DFT results

gas-phase dissociation SnMe2(OMe)⁺ → SnMe2 + OCH3⁺ (rearranged) / ωB97M-V//ωB97X-D3(BJ) (remark: not checked against measurements) / D(0 K): 2.85 eV